Relaxed structures from a DFT study of C at the Σ11 (113)[1-10] symmetric tilt grain boundary in fcc Ag

They can include metastable forms and reference structures, such as a clean host or a free molecule. Learned potentials proposed many of the starting structures, and made any amorphous part.

A periodic cell (Ag109C), relaxed in r2SCAN with the first 15 atoms held:
110
Lattice="7.2568 4.8136 0 -7.2568 4.8136 0 0 0 27.5464" pbc="T T T"
Ag -2.177 2.419 0
Ag 0.725 2.419 0
Ag 3.628 2.42 0
Ag -0.726 7.233 0
Ag 2.177 7.233 0
Ag -5.08 5.034 1.37
Ag -2.177 5.034 1.37
Ag 0.726 5.034 1.37
Ag 3.628 5.034 1.37
Ag 6.531 5.034 1.37
Ag -5.08 5.034 26.176
Ag -2.177 5.034 26.176
Ag 0.726 5.034 26.176
Ag 3.628 5.034 26.176
Ag 6.531 5.034 26.176
Ag -3.629 2.835 2.522
Ag -0.728 2.834 2.522
Ag 2.174 2.835 2.52
Ag -2.179 7.649 2.522
Ag 0.724 7.648 2.521
Ag 0.726 0.652 3.817
Ag -3.634 5.465 3.818
Ag -0.729 5.464 3.818
Ag 2.175 5.466 3.814
Ag 5.075 5.464 3.819
Ag -2.182 3.27 5.02
Ag 0.72 3.268 5.015
Ag 3.623 3.267 5.014
Ag -0.728 8.084 5.016
Ag 2.173 8.083 5.021
Ag -0.731 1.086 6.278
Ag -5.086 5.903 6.286
Ag -2.186 5.901 6.28
Ag 0.723 5.898 6.275
Ag 3.622 5.9 6.282
Ag -3.634 3.714 7.497
Ag -0.731 3.706 7.494
Ag 2.171 3.708 7.487
Ag 5.07 3.707 7.487
Ag 0.718 8.523 7.494
Ag -0.728 6.329 8.739
Ag -2.189 1.529 8.75
Ag 0.718 1.519 8.763
Ag -3.637 6.339 8.77
Ag 2.171 6.34 8.756
Ag -0.747 8.957 9.949
Ag -5.089 4.139 9.964
Ag -2.182 4.149 9.97
Ag 0.728 4.13 9.953
Ag 3.615 4.136 9.955
Ag -0.738 1.967 11.243
Ag -2.168 6.791 11.244
Ag 0.703 6.761 11.238
Ag 2.19 1.979 11.273
Ag 3.622 6.783 11.254
Ag -6.607 4.534 12.378
Ag -3.599 4.618 12.395
Ag -0.718 4.561 12.41
Ag 2.179 4.589 12.399
Ag 5.033 4.564 12.407
Ag -2.165 2.361 13.776
Ag 0.793 2.422 13.774
C -5.123 5.462 13.783
Ag 2.161 7.131 13.776
Ag -0.802 7.167 13.777
Ag -0.71 4.559 15.14
Ag 2.186 4.585 15.143
Ag 5.043 4.561 15.144
Ag -6.604 4.524 15.179
Ag -3.587 4.608 15.154
Ag -0.731 1.964 16.306
Ag 2.198 1.973 16.269
Ag -2.163 6.787 16.307
Ag 0.71 6.754 16.314
Ag 3.626 6.776 16.296
Ag -5.081 4.134 17.585
Ag -2.175 4.143 17.579
Ag 0.736 4.125 17.594
Ag 3.62 4.132 17.592
Ag -0.743 8.951 17.602
Ag -2.182 1.524 18.798
Ag 0.724 1.514 18.785
Ag -3.632 6.334 18.778
Ag -0.723 6.325 18.811
Ag 2.177 6.336 18.795
Ag -3.629 3.711 20.051
Ag -0.725 3.703 20.053
Ag 2.175 3.705 20.06
Ag 5.074 3.704 20.062
Ag 0.724 8.519 20.054
Ag -0.726 1.084 21.27
Ag -5.081 5.9 21.262
Ag -2.182 5.898 21.269
Ag 0.727 5.895 21.272
Ag 3.626 5.897 21.266
Ag -2.179 3.267 22.527
Ag 0.724 3.265 22.532
Ag 3.625 3.265 22.534
Ag -0.724 8.08 22.531
Ag 2.177 8.08 22.528
Ag 0.729 0.649 23.729
Ag -3.632 5.463 23.73
Ag -0.728 5.463 23.728
Ag 2.177 5.465 23.73
Ag 5.078 5.464 23.728
Ag -3.628 2.833 25.024
Ag -0.726 2.832 25.024
Ag 2.175 2.835 25.027
Ag -2.178 7.646 25.026
Ag 0.726 7.647 25.026

A slab (Ag110C), relaxed in r2SCAN with the first 15 atoms held:
111
Lattice="7.2568 4.8136 0 -7.2568 4.8136 0 0 0 38.93" pbc="T T F"
Ag -5.083 5.06 18.712
Ag -2.18 5.059 18.712
Ag 0.723 5.059 18.712
Ag 3.626 5.059 18.712
Ag 6.528 5.059 18.712
Ag -2.18 2.446 20.096
Ag 0.723 2.446 20.096
Ag 3.626 2.447 20.096
Ag -0.729 7.26 20.096
Ag 2.174 7.26 20.096
Ag -5.083 5.065 21.46
Ag -2.18 5.065 21.46
Ag 0.723 5.065 21.46
Ag 3.626 5.065 21.46
Ag 6.528 5.065 21.46
Ag 0.619 2.492 6.441
Ag 3.73 2.493 6.441
Ag -2.186 2.391 6.495
Ag -0.722 7.204 6.495
Ag 2.174 7.162 6.513
C -5.083 5.907 6.778
Ag -6.585 4.563 7.532
Ag -3.58 4.563 7.532
Ag -0.733 4.616 7.601
Ag 2.174 4.606 7.611
Ag 5.082 4.616 7.601
Ag -0.735 1.977 8.906
Ag 2.174 1.962 8.928
Ag -2.173 6.791 8.906
Ag 0.717 6.762 8.901
Ag 3.632 6.762 8.901
Ag -5.083 4.155 10.107
Ag -2.187 4.175 10.11
Ag 0.721 4.167 10.126
Ag 3.627 4.167 10.126
Ag -0.721 8.989 10.109
Ag -2.172 1.552 11.356
Ag 0.722 1.551 11.37
Ag -3.631 6.365 11.37
Ag -0.736 6.366 11.356
Ag 2.174 6.368 11.353
Ag -3.631 3.743 12.59
Ag -0.729 3.743 12.602
Ag 2.174 3.742 12.595
Ag 5.077 3.743 12.601
Ag 0.723 8.556 12.59
Ag -0.735 1.117 13.828
Ag -5.083 5.927 13.824
Ag -2.174 5.931 13.828
Ag 0.724 5.932 13.818
Ag 3.624 5.932 13.818
Ag -2.183 3.298 15.072
Ag 0.725 3.296 15.075
Ag 3.624 3.296 15.075
Ag -0.725 8.111 15.072
Ag 2.174 8.11 15.078
Ag 0.724 0.677 16.273
Ag -3.632 5.491 16.273
Ag -0.728 5.489 16.275
Ag 2.174 5.491 16.27
Ag 5.076 5.489 16.275
Ag -3.63 2.858 17.571
Ag -0.728 2.858 17.568
Ag 2.174 2.857 17.572
Ag -2.18 7.671 17.567
Ag 0.722 7.671 17.571
Ag -3.631 2.867 22.612
Ag -0.729 2.868 22.613
Ag 2.174 2.869 22.611
Ag -2.179 7.681 22.613
Ag 0.722 7.681 22.612
Ag 0.723 0.685 23.897
Ag -3.632 5.499 23.897
Ag -0.728 5.499 23.897
Ag 2.174 5.5 23.898
Ag 5.077 5.499 23.897
Ag -2.18 3.308 25.106
Ag 0.723 3.308 25.106
Ag 3.625 3.308 25.106
Ag -0.729 8.122 25.106
Ag 2.174 8.121 25.105
Ag -0.728 1.128 26.353
Ag -5.083 5.941 26.355
Ag -2.18 5.941 26.353
Ag 0.722 5.941 26.354
Ag 3.626 5.941 26.354
Ag -3.632 3.749 27.577
Ag 2.174 3.75 27.577
Ag -0.728 3.75 27.577
Ag 5.077 3.75 27.577
Ag 0.723 8.563 27.577
Ag -2.18 1.555 28.819
Ag 0.722 1.556 28.819
Ag -3.63 6.369 28.819
Ag -0.729 6.369 28.819
Ag 2.174 6.368 28.819
Ag -5.083 4.157 30.032
Ag -2.179 4.157 30.032
Ag 0.723 4.158 30.032
Ag 3.625 4.158 30.032
Ag -0.729 8.971 30.032
Ag -0.729 1.999 31.334
Ag 2.174 1.999 31.332
Ag -2.18 6.813 31.334
Ag 0.722 6.812 31.333
Ag 3.626 6.812 31.333
Ag -6.534 4.618 32.405
Ag -3.631 4.618 32.406
Ag -0.729 4.619 32.407
Ag 2.174 4.619 32.407
Ag 5.077 4.619 32.407

A slab (Ag109C), relaxed in r2SCAN with the first 15 atoms held:
110
Lattice="7.2568 4.8136 0 -7.2568 4.8136 0 0 0 38.93" pbc="T T F"
Ag -5.083 5.06 18.712
Ag -2.18 5.059 18.712
Ag 0.723 5.059 18.712
Ag 3.626 5.059 18.712
Ag 6.528 5.059 18.712
Ag -2.18 2.446 20.096
Ag 0.723 2.446 20.096
Ag 3.626 2.447 20.096
Ag -0.729 7.26 20.096
Ag 2.174 7.26 20.096
Ag -5.083 5.065 21.46
Ag -2.18 5.065 21.46
Ag 0.723 5.065 21.46
Ag 3.626 5.065 21.46
Ag 6.528 5.065 21.46
Ag -2.18 2.421 6.528
Ag 0.723 2.421 6.526
Ag 3.626 2.419 6.524
Ag -0.729 7.233 6.524
Ag 2.174 7.234 6.526
Ag -6.534 4.613 7.605
Ag -3.631 4.614 7.604
Ag -0.729 4.614 7.604
Ag 2.175 4.613 7.605
Ag 5.077 4.613 7.606
Ag -0.727 1.959 8.902
Ag 2.175 1.96 8.902
Ag -2.18 6.773 8.9
Ag 0.723 6.773 8.902
Ag 3.625 6.772 8.902
Ag -5.082 4.17 10.122
Ag -2.18 4.17 10.122
Ag 0.723 4.17 10.122
Ag 3.626 4.17 10.123
Ag -0.728 8.983 10.123
Ag -2.18 1.554 11.354
Ag 0.723 1.554 11.355
Ag -3.63 6.368 11.352
Ag -0.729 6.368 11.352
Ag 2.174 6.368 11.355
Ag -3.631 3.743 12.598
Ag -0.728 3.743 12.598
Ag 2.175 3.742 12.598
Ag 5.077 3.743 12.598
Ag 0.723 8.556 12.598
Ag -0.729 1.117 13.816
Ag -5.081 5.931 13.815
Ag -2.18 5.931 13.814
Ag 0.722 5.931 13.815
Ag 3.626 5.931 13.816
Ag -2.18 3.297 15.079
Ag 0.724 3.296 15.078
Ag 3.626 3.296 15.079
Ag -0.729 8.109 15.079
Ag 2.174 8.11 15.078
Ag 0.723 0.676 16.271
Ag -3.63 5.491 16.273
Ag -0.729 5.491 16.273
Ag 2.174 5.49 16.272
Ag 5.077 5.491 16.274
Ag -3.63 2.858 17.568
Ag -0.729 2.858 17.568
Ag 2.173 2.858 17.569
Ag -2.18 7.672 17.568
Ag 0.724 7.671 17.569
Ag -3.63 2.868 22.615
Ag -0.73 2.868 22.615
Ag 2.175 2.869 22.618
Ag -2.18 7.682 22.622
Ag 0.722 7.683 22.618
Ag 0.723 0.686 23.896
Ag -3.632 5.502 23.906
Ag -0.728 5.502 23.906
Ag 2.175 5.5 23.896
Ag 5.077 5.498 23.896
Ag -2.18 3.31 25.105
Ag 0.721 3.307 25.099
Ag 3.623 3.311 25.113
Ag -0.726 8.125 25.113
Ag 2.176 8.12 25.099
Ag -0.733 1.125 26.357
Ag -5.093 5.935 26.355
Ag -2.18 5.946 26.358
Ag 0.734 5.935 26.355
Ag 3.63 5.938 26.357
Ag -3.63 3.745 27.575
Ag -0.729 3.745 27.575
Ag 2.174 3.737 27.595
Ag 5.077 3.741 27.596
Ag 0.723 8.55 27.594
Ag 0.719 1.534 28.831
Ag -2.18 1.571 28.83
Ag 2.179 6.347 28.831
Ag -3.64 6.358 28.825
Ag -0.719 6.358 28.825
Ag -5.067 4.129 30.032
Ag 0.708 4.129 30.032
Ag -2.18 4.144 30.052
Ag 3.604 4.128 30.128
Ag -0.706 8.941 30.128
C 5.077 5.527 30.911
Ag 2.194 1.971 31.334
Ag -2.179 6.801 31.306
Ag 0.703 6.785 31.334
Ag -0.619 2.015 31.529
Ag 3.516 6.829 31.528
Ag -6.38 4.558 32.436
Ag 2.021 4.558 32.436
Ag -3.589 4.646 32.452
Ag -0.77 4.646 32.452

A slab (Ag110C), relaxed in r2SCAN with the first 15 atoms held:
111
Lattice="7.2568 4.8136 0 -7.2568 4.8136 0 0 0 38.93" pbc="T T F"
Ag -5.083 5.06 18.712
Ag -2.18 5.059 18.712
Ag 0.723 5.059 18.712
Ag 3.626 5.059 18.712
Ag 6.528 5.059 18.712
Ag -2.18 2.446 20.096
Ag 0.723 2.446 20.096
Ag 3.626 2.447 20.096
Ag -0.729 7.26 20.096
Ag 2.174 7.26 20.096
Ag -5.083 5.065 21.46
Ag -2.18 5.065 21.46
Ag 0.723 5.065 21.46
Ag 3.626 5.065 21.46
Ag 6.528 5.065 21.46
Ag -2.18 2.422 6.531
Ag 0.722 2.422 6.532
Ag 3.626 2.422 6.532
Ag -0.729 7.235 6.531
Ag 2.174 7.235 6.53
Ag -6.534 4.615 7.611
Ag -3.631 4.615 7.611
Ag -0.729 4.615 7.609
Ag 2.174 4.615 7.61
Ag 5.078 4.615 7.609
Ag -0.729 1.961 8.906
Ag 2.174 1.961 8.905
Ag -2.18 6.774 8.906
Ag 0.723 6.774 8.905
Ag 3.625 6.774 8.905
Ag -5.083 4.171 10.128
Ag -2.18 4.171 10.126
Ag 0.722 4.171 10.127
Ag 3.626 4.171 10.127
Ag -0.729 8.985 10.126
Ag -2.181 1.555 11.355
Ag 0.723 1.555 11.357
Ag -3.631 6.368 11.357
Ag -0.728 6.368 11.356
Ag 2.174 6.368 11.356
Ag -3.631 3.743 12.602
Ag -0.73 3.743 12.602
Ag 2.174 3.744 12.6
Ag 5.078 3.743 12.602
Ag 0.723 8.556 12.602
Ag -0.729 1.118 13.816
Ag -5.083 5.931 13.817
Ag -2.179 5.931 13.816
Ag 0.723 5.931 13.817
Ag 3.625 5.931 13.817
Ag -2.18 3.297 15.082
Ag 0.722 3.297 15.079
Ag 3.626 3.297 15.079
Ag -0.728 8.11 15.082
Ag 2.174 8.111 15.081
Ag 0.722 0.677 16.273
Ag -3.63 5.491 16.273
Ag -0.728 5.492 16.273
Ag 2.174 5.491 16.275
Ag 5.077 5.492 16.273
Ag -3.631 2.858 17.569
Ag -0.728 2.859 17.568
Ag 2.174 2.857 17.566
Ag -2.181 7.672 17.568
Ag 0.723 7.672 17.569
Ag -3.632 2.868 22.618
Ag -0.729 2.869 22.609
Ag 2.174 2.869 22.615
Ag -2.179 7.682 22.61
Ag 0.723 7.682 22.618
Ag 0.727 0.688 23.901
Ag -3.635 5.501 23.901
Ag -0.735 5.5 23.903
Ag 2.174 5.5 23.899
Ag 5.084 5.5 23.903
Ag -2.178 3.306 25.101
Ag 0.72 3.308 25.097
Ag 3.629 3.308 25.097
Ag -0.73 8.12 25.101
Ag 2.174 8.126 25.103
Ag 0.718 5.944 26.345
Ag 3.631 5.944 26.345
Ag -0.715 1.124 26.361
Ag -5.082 5.939 26.371
Ag -2.193 5.938 26.361
Ag 2.175 3.738 27.555
Ag -3.63 3.762 27.592
Ag -0.727 3.751 27.57
Ag 5.076 3.751 27.57
Ag 0.722 8.575 27.592
Ag -2.163 1.564 28.812
Ag -0.745 6.378 28.812
Ag 2.174 6.394 28.784
Ag 0.718 1.563 28.861
Ag -3.626 6.377 28.861
Ag -2.127 4.16 30.05
Ag 0.742 4.178 30.002
Ag 3.608 4.178 30.002
Ag -0.781 8.973 30.05
Ag -5.082 4.184 30.066
Ag 0.72 6.808 31.268
Ag 3.629 6.808 31.268
Ag -0.766 1.972 31.407
Ag 2.174 2.115 31.405
Ag -2.142 6.784 31.407
C -5.08 4.969 32.08
Ag -0.547 4.586 32.445
Ag 4.898 4.586 32.445
Ag 2.175 4.696 32.424
Ag 0.303 9.196 32.649
Ag -3.208 4.379 32.651
